Simulation summary

1. Y7Au2Te2 (Imm2), (010) surface, ending in Y over Y and Y: r2SCAN work function φ 3.31 eV
2. (100)-oriented fluorite-type PtIn2 surface, top layer a half layer of Pt, then 2 In: r2SCAN work function φ 4.51 eV
3. Mo2Ir3B5 (Imm2), (031) surface, ending in half a plane of B over Mo: r2SCAN work function φ 4.56 eV
4. (100)-oriented CuGeSiP3 surface (Cm), top layer GeP, then SiP: r2SCAN work function φ 5.42 eV
5. Ag2MnAlSe4 (I-4), (001) surface, ending in Ag (out of AgMn) over 2 Se: r2SCAN+rVV10 work function φ 6.13 eV
6. Fe6CoSi (P4/mmm), (101) surface, ending in half a plane of Fe over 2 Fe and 2 Fe: r2SCAN work function φ 4.02 eV
7. (001)-oriented Sr2Mn3Bi2O2 surface (I4/mmm), top layer Sr, then MnO2: r2SCAN work function φ 2.71 eV
8. (10-10)-oriented Zr3Pd2PtIn3 surface (P-62m), top layer a half layer of ZrPtIn, then In: r2SCAN work function φ 4.14 eV
9. (10-10)-oriented YbAgSi surface (P-62m), top layer YbAgSi, then Ag: r2SCAN work function φ 3.58 eV
10. (201)-oriented Zr2Co2In surface (P4/mbm), top layer Co, then Zr: r2SCAN work function φ 4.00 eV
11. La2Mn3Cu9P7 (P-6), (11-20) surface, ending in MnCu over Cu: r2SCAN work function φ 4.03 eV
12. (11-20)-oriented Ni2Ge surface (P63/mmc), top layer Ni2Ge, then Ni2Ge: r2SCAN work function φ 4.94 eV
13. (10-11)-oriented Li2BaMg2Si2 surface (R-3m), top layer Li, then Si: r2SCAN work function φ 2.51 eV
14. (10-10)-oriented CaPd2Al3 surface (P6/mmm), top layer Pd, then Ca: r2SCAN work function φ 3.44 eV
15. (10-11)-oriented C14 TiCr2 surface (P63/mmc), top layer TiCr, then Ti: r2SCAN work function φ 3.54 eV
16. (010)-oriented Zn2GeAs3 surface (Cc), top layer Zn2As2, then ZnGeAs2: r2SCAN work function φ 4.73 eV